Simulation summary

compound & theory & remark & barrier height from the adsorbed reactant to the transition state [eV] \\
\hline
H-transfer step from adsorbed CH2CHC(O)CHC to the Ru(0001) surface, CH2CHC(O)CHC* → CHCHC(O)CHC* + H* & r²SCAN+rVV10//rev-vdW-DF2 & the same calculation in rev-vdW-DF2 missed its lab check & 0.43 \\